{"formula": "Al₃RuGd₂", "sg": "P6₃/mmc", "xc": "PBE", "remark": "metallic, and in good metals electrons carry most of the heat", "Debye-averaged speed of sound [km s⁻¹]": 3.17, "max. P-wave velocity VP over all directions [km s⁻¹]": 5.26, "speed of the slowest acoustic mode in its slowest direction [km s⁻¹]": 2.62, "polycrystalline acoustic impedance [MRayl]": 34.5, "κ_min (Cahill, 300 K) [W/(m·K)]": 0.75}
{"formula": "Bi₂Au₂AgK₃", "sg": "C2/m", "xc": "r2SCAN+rVV10", "Debye-averaged speed of sound [km s⁻¹]": 1.42, "max. P-wave velocity VP over all directions [km s⁻¹]": 2.66, "speed of the slowest acoustic mode in its slowest direction [km s⁻¹]": 0.95, "polycrystalline acoustic impedance [MRayl]": 16.7, "κ_min (Cahill, 300 K) [W/(m·K)]": 0.28}
{"formula": "CdHgLa", "sg": "P6₃/mmc", "xc": "PBEsol", "remark": "metallic, and in good metals electrons carry most of the heat", "Debye-averaged speed of sound [km s⁻¹]": 1.88, "max. P-wave velocity VP over all directions [km s⁻¹]": 3.66, "speed of the slowest acoustic mode in its slowest direction [km s⁻¹]": 1.46, "polycrystalline acoustic impedance [MRayl]": 31.2, "κ_min (Cahill, 300 K) [W/(m·K)]": 0.41}
{"formula": "ZnAuLa", "sg": "Pnma", "xc": "PBE", "remark": "metallic, and in good metals electrons carry most of the heat", "Debye-averaged speed of sound [km s⁻¹]": 1.64, "max. P-wave velocity VP over all directions [km s⁻¹]": 3.62, "speed of the slowest acoustic mode in its slowest direction [km s⁻¹]": 1.26, "polycrystalline acoustic impedance [MRayl]": 29.6, "κ_min (Cahill, 300 K) [W/(m·K)]": 0.40}